uncovered monoclinic ZrO2 (-111), etch step *Zr + *OH + HF(g) → *Zr-F + H2O(g) (HF turning OH into H2O; once the site has reacted with 1 HF), in-plane supercell area: 1.33 nm2 | r2SCAN+rVV10 | length of the newly formed Zr-F bond in the product 2.15 angstrom
hydroxylated α-cristobalite SiO2(101) (4.9 OH/nm², single silanols), etch step (*O)2ZrF2 + HF(g) + H2O(g) → (*O)ZrF3···*OH + H2O(g) (HF adding across the Zr-O back bond, with H2O as the proton's relay; once the site has reacted with 1 HF; Zr in place of the reacting Si atom; the site also has a dative bond to *OH), lateral cell size: 1.63 nm² | r2SCAN+rVV10 | length of the newly formed Zr–F bond in the product 1.97 angstrom | length of the newly formed O–H bond in the product 0.98 angstrom